| Compound | Symmetry | System | Functional | Result |
|---|---|---|---|---|
| Cd4 O8 Si1 Sn1 | #216 | - | PBEsol | frequency of the lowest Γ-point optical mode (negative values denote imaginary frequencies) 49.94 cm-1; Δn (n$_{e}$ − n$_{o}$) 0.000 |
| Al7 As1 In1 N5 P2 | #6 | - | SOGGA11 | frequency of the lowest Γ-point optical mode (negative values denote imaginary frequencies) 66.21 cm-1 |
| Ca4 Ga1 P1 | #123 | - | PET-MAD-S 1.6 (machine-learned potential) | frequency of the lowest Γ-point optical mode (negative values denote imaginary frequencies) 60.00 cm-1 |
| F2 K1 Mg2 Na1 O10 Si4 | #12 | - | PBEsol | frequency of the lowest Γ-point optical mode (negative values denote imaginary frequencies) 59.41 cm-1 |
| Be5 Se2 Te3 | #119 | at p = 12 GPa | PBEsol | frequency of the lowest Γ-point optical mode (negative values denote imaginary frequencies) 68.57 cm-1; average κ$_{L}$ at 300 K 50.02 W m-1 K-1; phonon thermal conductivity perpendicular to the c-axis at 300 K 58.02 W m-1 K-1; average κ$_{L}$ at 300 K (isotopically pure) 65.12 W m-1 K-1 |
| N1 Ti2 Zn1 | #194 | ε = +2.4% along [1$\bar{1}$00], all other strain components zero | MACE-MPA-0 (machine-learned potential) | frequency of the lowest Γ-point optical mode (negative values denote imaginary frequencies) 67.50 cm-1 |
| Ga1 Si1 Ti1 | #63 | +0.8% axial strain in the [010] direction | PBEsol | frequency of the lowest Γ-point optical mode (negative values denote imaginary frequencies) 106.9 cm-1 |
| RbClF2 | R-3m | on the lattice of CsClF2 | PBEsol | frequency of the lowest Γ-point optical mode (negative values denote imaginary frequencies) 49.40 cm-1; orientationally averaged electronic relative permittivity ε$_{r}$,∞ 1.926; mean long-wavelength refractive index 1.388; Δn (n$_{e}$ − n$_{o}$) 0.212 |